## Na$_5$LiS$_6$ (Amm2)
PET-OMat-S+D3(BJ) (machine-learned potential) results
minimum optical phonon frequency ω$_{min}$ at the Γ point (imaginary modes negative): -46.03 1/cm

## SrCaMg$_4$Sb$_4$ (P2/m)
PBEsol results
minimum optical phonon frequency ω$_{min}$ at the Γ point (imaginary modes negative): 61.91 1/cm

## cubic ZrO2 (Fm-3m), at 12 GPa
LDA results
minimum optical phonon frequency ω$_{min}$ at the Γ point (imaginary modes negative): 312.7 1/cm

## Ca2AsCl (P3m1)
PET-MAD-S 1.6 (machine-learned potential) results
minimum optical phonon frequency ω$_{min}$ at the Γ point (imaginary modes negative): 90.39 1/cm

## MoSiC2 (P-4m2)
RPBE results
minimum optical phonon frequency ω$_{min}$ at the Γ point (imaginary modes negative): 204.2 1/cm

## Ge$_3$Si (R3m)
PBE results
minimum optical phonon frequency ω$_{min}$ at the Γ point (imaginary modes negative): 69.04 1/cm

## hcp nickel, -2.4% biaxial strain in the (11-20) plane, other dimensions held
PBEsol results
minimum optical phonon frequency ω$_{min}$ at the Γ point (imaginary modes negative): 154.3 1/cm

## In4Ga3P6As (Cm)
PET-OMat-S (machine-learned potential) results
minimum optical phonon frequency ω$_{min}$ at the Γ point (imaginary modes negative): 57.30 1/cm

## cubic perovskite strontium zirconate, at 1.5 GPa
rigid-ion Morse (force field) results
minimum optical phonon frequency ω$_{min}$ at the Γ point (imaginary modes negative): 96.04 1/cm

## Li$_2$La (Fd$\bar{3}$m)
SevenNet-l3i5 (machine-learned potential) results
minimum optical phonon frequency ω$_{min}$ at the Γ point (imaginary modes negative): 32.26 1/cm

## Au3Cu (Pm-3m)
PET-OMAD-S (machine-learned potential) results
minimum optical phonon frequency ω$_{min}$ at the Γ point (imaginary modes negative): 85.36 1/cm

## HfZrSn2Se8, sheet, -1.2% uniaxial strain in its plane, at right angles to a shortest lattice vector
PBEsol results
remark: doubtful: the k-mesh, or the interpolation on it, may be too coarse
minimum optical phonon frequency ω$_{min}$ at the Γ point (imaginary modes negative): -62.53 1/cm